tetragonal ruthenium dioxide (101) grown on hexagonal Ta$_{2}$GaC(0001)
functional: r2SCAN+rVV10
interfacial work of separation: 5.35 J m-2
minimum interfacial distance: 2.00 Å
work function difference (RuO$_{2}$ minus Ta$_{2}$GaC): 0.227 eV

cubic TbHg(100) grown on trigonal erbium oxyselenide (01$\bar{1}$1)
functional: r2SCAN+rVV10
remark: this method failed a lab check: work of separation
interfacial work of separation: 1.68 J m-2

cubic Co$_{2}$FeAl(110) grown on orthorhombic lanthanum gallate (001), fit 2
functional: r2SCAN+rVV10
remark: this method failed a lab check: work of separation
interfacial work of separation: 1.59 J m-2

cubic titanium nitride (100) grown on hexagonal Nb$_{2}$AlC(0001)
functional: r2SCAN+rVV10
interfacial work of separation: 3.06 J m-2
minimum interfacial distance: 2.18 Å
work function difference (TiN minus Nb$_{2}$AlC): -1.92 eV

cubic nickel disilicide (110) grown on cubic barium stannate (100)
functional: r2SCAN+rVV10
remark: this method failed a lab check: work of separation
interfacial work of separation: 1.42 J m-2

cubic platinum(111) grown on tetragonal indium bismuthide (001), fit 2
functional: r2SCAN+rVV10
interfacial work of separation: 1.73 J m-2
minimum interfacial distance: 2.62 Å
work function difference (Pt minus InBi): 1.36 eV

orthorhombic AlGaN$_{2}$(100) [wurtzite (11-20)] grown on hexagonal potassium phosphide (0001), fit 2
functional: r2SCAN+rVV10
interfacial work of separation: 0.641 J m-2
minimum interfacial distance: 2.45 Å
interface dipole barrier: 2.66 eV

Fm-3m Rh(111) on Pm-3m CuAu3(111)
functional: r2SCAN+rVV10
interfacial work of separation: 3.21 J m-2
minimum interfacial distance: 2.54 Å
work function difference (Rh minus CuAu$_{3}$): 0.0223 eV

cubic sodium chloride (100) grown on cubic zirconium oxysulfide (100)
functional: r2SCAN+rVV10
interfacial work of separation: 0.887 J m-2
minimum interfacial distance: 2.41 Å
interface dipole barrier: -0.594 eV

cubic iron(110) grown on rhombohedral aluminum fluoride (10$\bar{1}$4)
functional: r2SCAN+rVV10
remark: this method failed a lab check: work of separation
interfacial work of separation: 0.709 J m-2

cubic barium fluoride (111) grown on rhombohedral bismuth telluride (0001)
functional: r2SCAN+rVV10
interfacial work of separation: 0.296 J m-2
minimum interfacial distance: 3.56 Å
interface dipole barrier: -0.0840 eV

orthorhombic tantalum monoboride (010) grown on cubic zirconium nitride (100)
functional: r2SCAN+rVV10
interfacial work of separation: 6.16 J m-2
minimum interfacial distance: 2.18 Å
work function difference (TaB minus ZrN): 2.10 eV